V2FePt3 (space group Cmmm, #65), (010) face, 5.7 Å thick film
functional: DFT-PBEsol
remark: not the ground state; doubtful
DOS near E_F (about ±0.2 eV): 1.253 states/eV per atom
spin polarisation near the Fermi level: 56.88 %
highest spin moment of any atom: 2.508 μ_B

VPt7 (space group I4/mmm, #139), (100) face, 5.8 Å thick film
functional: DFT-r2SCAN
DOS near E_F (about ±0.2 eV): 1.150 states/eV per atom
spin polarisation near the Fermi level: 21.49 %
highest spin moment of any atom: 1.916 μ_B

Ca3PdAl3Ge2 (space group P-62m, #189)
functional: r2SCAN+SOC
remark: doubtful
DOS near E_F (about ±0.2 eV): 0.393 states/eV per atom

Ni4S (space group P-421c), (001) surface, 10.0 Å film
functional: DFT-r2SCAN
DOS near E_F (about ±0.2 eV): 1.134 states/eV per atom